Task: estimate the r²SCAN+rVV10 result for the band of the antisymmetric Ge-H stretch of GeH3 bonded to Ge (2 modes per cell) at the reacting site after the step GeH4(g) → GeH3* + H* (at the two atoms of one dimer (bare Si and bare Ge)) on (001) face of silicon (2×1 structure, rest of the surface covered with H) (supercell cross-section 2.4 nm²) (remark: the product may have lower forms).
Answer: intensity-weighted band centre (harmonic) 2141 cm^-1, anharmonicity-corrected wavenumber (Morse model) 2063 cm^-1 and ν̃_harm with H replaced by ²H 1527 cm^-1

Q: What does rev-vdW-DF2 give for the band of the rock of CH3 bonded to N (mixed with the rock of CH3 bonded to C; rock of CH2 bonded to C and N; the higher in wavenumber of 2 such; 3 modes per cell) at the reacting site after the step O-H* + Hf(NEtMe)4 → O-Hf(NEtMe)3* + HNEtMe on α-cristobalite SiO2(101) with a single-silanol density of 4.9 nm⁻² (supercell cross-section 1.6 nm²) (remark: such values missed their lab check in r2SCAN+rVV10; the product may have lower forms)?
A: The intensity-weighted band centre (harmonic) is 1206 cm^-1.

Q: What does rev-vdW-DF2 give for the band of the antisymmetric Si-N stretch of NH bonded to two Si (one mode per cell) on amorphous Si3N4 with 4.3 NH2/nm² and 4.3 NH/nm² (supercell cross-section 1.2 nm²) (remark: such values missed their lab check in r2SCAN+rVV10; one small patch, and a learned potential made the glass)?
A: The harmonic frequency is 937 cm^-1.